{"formula": "gas-phase reaction Cu(acac)(PH3) → Cu(acac) + PH3", "case": "acac: acetylacetonato", "xc": "a collision-limit estimate on ωB97M-V//PBE0-D3(BJ)", "remark": "not checked against measurements", "common logarithm of an upper bound on the high-pressure-limit rate constant in s⁻¹ at 200 °C": 3.1, "common logarithm of an upper bound on the high-pressure-limit rate constant in s⁻¹ at 300 °C": 5.6, "common logarithm of an upper bound on the high-pressure-limit rate constant in s⁻¹ at 400 °C": 7.3}
{"formula": "4H-SiC(11-20) with hydrogen surface termination", "case": "reaction Al(CH3)3(g) + H* → Al(CH3)2* + CH4(g) (exchange with a surface group; the two bonds swap partners) at a surface Si atom, in-plane supercell area of 1.07 nm²", "xc": "RPBE//r²SCAN+rVV10", "remark": "not checked against measurements", "activation energy from the adsorbed state [eV]": 1.74, "E(TS) − E(separated reactants) [eV]": 1.93, "reverse barrier from the adsorbed products [eV]": 1.53, "overall energy barrier including desorption (largest rise from any state to a subsequent one) [eV]": 1.93}